First-principles data

Calculations on hexagonal 2H-MoSe2 (P63/mmc) with Mo sites 2% occupied by V (3.2×10²⁰ dopants/cm³) (bulk layered crystal, periodic array of neutral dopants, at the undoped r2SCAN+rVV10 lattice, no spin-orbit coupling) with TASK on r2SCAN+rVV10 geometries (remark: not checked against measurements) yield a M_rms·V_cell for dopant scattering of holes (q = 0.44 Å⁻¹, states 0.25 eV from Ev) of 150 eV Å³.

With HSE06 on r2SCAN geometries, we obtain for B-doped Si3Ge (P-4m2, 1.5×10²¹ cm⁻³, 12.5% of Ge sites substituted) (ordered alloy, periodic array of neutral dopants, at the undoped r2SCAN lattice, no spin-orbit coupling) (remark: not checked against measurements) a M_rms·V_cell for dopant scattering of holes (q = 0.81 Å⁻¹, states 0.34 eV from Ev) of 30 eV Å³.

With LAK on r2SCAN geometries, we obtain for Tl-doped SiGe (F-43m, 7.3×10²⁰ cm⁻³, 3.12% of Si sites substituted) (ordered alloy, periodic array of neutral dopants, at the undoped r2SCAN lattice, no spin-orbit coupling) (remark: not checked against measurements) a M_rms·V_cell for dopant scattering of holes (q = 0.57 Å⁻¹, states 0.34 eV from Ev) of 160 eV Å³.

Calculations on gallium-doped 3C-SiC (F-43m) with [Ga_C] = 4.5×10²⁰ cm⁻³ (0.926% of that sublattice) (periodic array of neutral dopants, at the undoped r2SCAN lattice, no spin-orbit coupling) with LAK on r2SCAN geometries (remark: not checked against measurements) yield a M_rms·V_cell for dopant scattering of holes (q = 0.48 Å⁻¹, states 0.05 eV from Ev) of 89 eV Å³.

Calculations on Ge-doped GaAs (F-43m, 8.1×10²⁰ cm⁻³, 3.7% of As sites substituted) (periodic array of neutral dopants, at the undoped r2SCAN lattice, no spin-orbit coupling) with TASK on r2SCAN geometries (remark: not checked against measurements) yield a M_rms·V_cell for dopant scattering of holes (q = 0.64 Å⁻¹, states 0.34 eV from Ev) of 57 eV Å³.

Calculations on 4H-SiC (P63mc) doped with aluminum to 3.0×10²¹ cm⁻³ (6.25% of the silicon sites) (periodic array of neutral dopants, site beside 4 C (hexagonal), at the undoped r2SCAN lattice, site symmetry 3m, no spin-orbit coupling) with TASK on r2SCAN geometries (remark: not checked against measurements; another form is close in energy, and other methods may prefer it) yield a M_rms·V_cell for dopant scattering of holes (q = 1.18 Å⁻¹, states 0.60 eV from Ev) of 69 eV Å³.

Calculations on Ga-doped SiGe (F-43m, 7.3×10²⁰ cm⁻³, 3.12% of Ge sites substituted) (ordered alloy, periodic array of neutral dopants, at the undoped r2SCAN lattice, no spin-orbit coupling) with HSE06 on r2SCAN geometries (remark: not checked against measurements) yield a M_rms·V_cell for dopant scattering of holes (q = 0.57 Å⁻¹, states 0.34 eV from Ev) of 60 eV Å³.

With LAK on r2SCAN geometries, we obtain for Ga-doped SiGe (F-43m, 7.3×10²⁰ cm⁻³, 3.12% of Si sites substituted) (ordered alloy, periodic array of neutral dopants, at the undoped r2SCAN lattice, no spin-orbit coupling) (remark: not checked against measurements) a M_rms·V_cell for dopant scattering of holes (q = 0.57 Å⁻¹, states 0.34 eV from Ev) of 75 eV Å³.

Calculations on GaAs (F-43m) with Cd on 3.12% of the Ga sites (6.9×10²⁰ cm⁻³) (periodic array of neutral dopants, at the undoped r2SCAN lattice, no spin-orbit coupling) with HSE06 on r2SCAN geometries (remark: not checked against measurements) yield a M_rms·V_cell for dopant scattering of holes (q = 0.55 Å⁻¹, states 0.27 eV from Ev) of 78 eV Å³.

With HSE06 on r2SCAN geometries, we obtain for Si3Ge (P-4m2) with a substitutional B concentration of 3.8×10²⁰/cm³ (3.12% of Ge lattice sites) (ordered alloy, periodic array of neutral dopants, at the undoped r2SCAN lattice, no spin-orbit coupling) (remark: not checked against measurements) a M_rms·V_cell for dopant scattering of holes (q = 0.49 Å⁻¹, states 0.25 eV from Ev) of 15 eV Å³.

With HSE06 on r2SCAN geometries, we obtain for InAs:Be (F-43m, [Be] = 1.1×10²¹ cm⁻³, 6.25% of the In sublattice) (periodic array of neutral dopants, at the undoped r2SCAN+rVV10 lattice, no spin-orbit coupling) (remark: not checked against measurements) a M_rms·V_cell for dopant scattering of holes (q = 0.73 Å⁻¹, states 0.26 eV from Ev) of 12 eV Å³.

Calculations on InP:Ge (F-43m, [Ge] = 1.2×10²¹ cm⁻³, 6.25% of the P sublattice) (periodic array of neutral dopants, at the undoped r2SCAN+rVV10 lattice, no spin-orbit coupling) with HSE06 on r2SCAN geometries (remark: not checked against measurements) yield a M_rms·V_cell for dopant scattering of holes (q = 0.76 Å⁻¹, states 0.25 eV from Ev) of 170 eV Å³.

With LAK on r2SCAN+rVV10 geometries, we obtain for hexagonal 2H-MoTe2 (P63/mmc) with Mo sites 3.12% occupied by Ta (4.1×10²⁰ dopants/cm³) (bulk layered crystal, periodic array of neutral dopants, at the undoped r2SCAN+rVV10 lattice, no spin-orbit coupling) (remark: not checked against measurements) a M_rms·V_cell for dopant scattering of holes (q = 0.89 Å⁻¹, states 0.13 eV from Ev) of 47 eV Å³.

Calculations on Mg-doped InAs (F-43m, 6.6×10²⁰ cm⁻³, 3.7% of In sites substituted) (periodic array of neutral dopants, at the undoped r2SCAN+rVV10 lattice, no spin-orbit coupling) with r²SCAN (remark: not checked against measurements) yield a M_rms·V_cell for dopant scattering of holes (q = 0.60 Å⁻¹, states 0.28 eV from Ev) of 7 eV Å³.

With TASK on r2SCAN geometries, we obtain for P63mc GaN containing 2.7×10²¹ cm⁻³ of Be_Ga substitutional defects (6.25% of Ga sites) (periodic array of neutral dopants, at the undoped r2SCAN lattice, no spin-orbit coupling) (remark: not checked against measurements) a M_rms·V_cell for dopant scattering of holes (q = 0.61 Å⁻¹, states 0.17 eV from Ev) of 21 eV Å³.

With TASK on r2SCAN geometries, we obtain for gallium-doped 3C-SiC (F-43m) with [Ga_Si] = 4.5×10²⁰ cm⁻³ (0.926% of that sublattice) (periodic array of neutral dopants, at the undoped r2SCAN lattice, no spin-orbit coupling) (remark: not checked against measurements) a M_rms·V_cell for dopant scattering of holes (q = 0.48 Å⁻¹, states 0.05 eV from Ev) of 72 eV Å³.

Calculations on Cd-doped InAs (F-43m, 5.6×10²⁰ cm⁻³, 3.12% of In sites substituted) (periodic array of neutral dopants, at the undoped r2SCAN+rVV10 lattice, no spin-orbit coupling) with HSE06 on r2SCAN geometries (remark: not checked against measurements) yield a M_rms·V_cell for dopant scattering of holes (q = 0.52 Å⁻¹, states 0.24 eV from Ev) of 50 eV Å³.

Calculations on germanium (space group Fd-3m) substitutionally doped with boron to 6.8×10²⁰ atoms/cm³ (1.56 atomic percent) (periodic array of neutral dopants, at the undoped r2SCAN lattice, no spin-orbit coupling, conduction band edge taken at L) with r²SCAN (remark: not checked against measurements) yield a M_rms·V_cell for dopant scattering of holes (q = 0.55 Å⁻¹, states 0.38 eV from Ev) of 41 eV Å³.

With r2SCAN on r2SCAN+rVV10 geometries, we obtain for substitutionally doped 2H-MoS2 (P63/mmc, Ta on Mo, site fraction 12.5%, N_Ta = 2.3×10²¹ cm⁻³) (bulk layered crystal, periodic array of neutral dopants, at the undoped r2SCAN+rVV10 lattice, no spin-orbit coupling) (remark: not checked against measurements) a M_rms·V_cell for dopant scattering of holes (q = 1.14 Å⁻¹, states 0.90 eV from Ev) of 67 eV Å³.

Calculations on 4H-SiC (P63mc) with Ga on 1.56% of the Si sites (7.6×10²⁰ cm⁻³) (periodic array of neutral dopants, site beside 4 C (hexagonal), at the undoped r2SCAN lattice, site symmetry 3m, no spin-orbit coupling) with LAK on r2SCAN geometries (remark: not checked against measurements; another form is close in energy, and other methods may prefer it) yield a M_rms·V_cell for dopant scattering of holes (q = 0.59 Å⁻¹, states 0.14 eV from Ev) of 110 eV Å³.

With LAK on r2SCAN geometries, we obtain for Si3Ge (P-4m2) with a substitutional Ga concentration of 7.5×10²⁰/cm³ (2.08% of Si lattice sites) (ordered alloy, periodic array of neutral dopants, site beside 2 Si and 2 Ge, at the undoped r2SCAN lattice, site symmetry mm2, no spin-orbit coupling) (remark: not checked against measurements; another form is close in energy, and other methods may prefer it) a M_rms·V_cell for dopant scattering of holes (q = 0.57 Å⁻¹, states 0.32 eV from Ev) of 90 eV Å³.

Calculations on Be-doped InP (F-43m, 7.3×10²⁰ cm⁻³, 3.7% of In sites substituted) (periodic array of neutral dopants, at the undoped r2SCAN+rVV10 lattice, no spin-orbit coupling) with TASK on r2SCAN geometries (remark: not checked against measurements) yield a M_rms·V_cell for dopant scattering of holes (q = 0.62 Å⁻¹, states 0.28 eV from Ev) of 5 eV Å³.

With TASK on r2SCAN+rVV10 geometries, we obtain for hexagonal 2H-WSe2 (P63/mmc) with W sites 3.12% occupied by Ta (5.0×10²⁰ dopants/cm³) (bulk layered crystal, periodic array of neutral dopants, at the undoped r2SCAN+rVV10 lattice, no spin-orbit coupling) (remark: not checked against measurements) a M_rms·V_cell for dopant scattering of holes (q = 0.95 Å⁻¹, states 0.27 eV from Ev) of 49 eV Å³.

With LAK on r2SCAN geometries, we obtain for diamond:B (Fd-3m host, 1.56% B occupancy of the C sites, 2.8×10²¹ dopants per cm³) (periodic array of neutral dopants, at the undoped r2SCAN lattice, no spin-orbit coupling) (remark: not checked against measurements) a M_rms·V_cell for dopant scattering of holes (q = 0.88 Å⁻¹, states 0.72 eV from Ev) of 3 eV Å³.